DFT results

When Mg2CeSi2 (space group #123) is calculated with optB88-vdW+U, the largest spin moment on one atom is 0.493 μB.
We ran HISS on the (1 0 0) surface plane of EuHBr (space group #129) (8.1 Å thick layer) and found that its largest spin moment on one atom is 6.839 μB.
We ran r2SCAN on HCrO2 (space group #9) and found that its largest spin moment on one atom is 2.526 μB.
We ran BLYP+U on thortveitite-type Mn2As2O7 (remark: not the ground state) and found that its largest spin moment on one atom is 4.641 μB.
We ran WC on RbScFeCl6 (space group P312) and found that its largest spin moment on one atom is 3.398 μB.
We ran HSE06 on EuSeO3Cl (space group #62) and found that its largest spin moment on one atom is 5.942 μB.
When Au substituting for Cu in PdCuF6 (space group R-3) (1 in 4) is calculated with BEEF-vdW, the largest spin moment on one atom is 0.701 μB.
When CsInVCl6 (space group #149) is calculated with r2SCAN (remark: not the ground state), the largest spin moment on one atom is 2.574 μB.
We ran HSE06 on a sheet of MnSnSe4 (space group #10) (3 ML) and found that its largest spin moment on one atom is 3.773 μB.
When a (110) film of Rb2MnCu2Te4 (about 8 Å thick (on the ordered crystal's own axes)) is calculated with LDA, the largest spin moment on one atom is 3.559 μB.
When substitutional Mn on the Zn site in Cu6ZnO8 (space group #225) (1 out of 4) is calculated with HSE06, the largest spin moment on one atom is 3.878 μB.
We ran HSE12s on TiVO4 (space group #19) and found that its largest spin moment on one atom is 0.839 μB.